Simulation summary

crystal; method; remark; Gibbs adsorption energy within the harmonic approximation at 200 °C and 10 Pa [eV]; Gibbs adsorption energy within the harmonic approximation at 300 °C and 10 Pa [eV]; Gibbs adsorption energy within the harmonic approximation at 400 °C and 10 Pa [eV]
AlH(CH3)2 adsorbate on NiAl(100), Al-terminated; optB88-vdW//rev-vdW-DF2; "the same calculation in rev-vdW-DF2 missed its lab check on binding energies; some starts fell apart, so it may be short-lived"; -0.79; -0.52; -0.25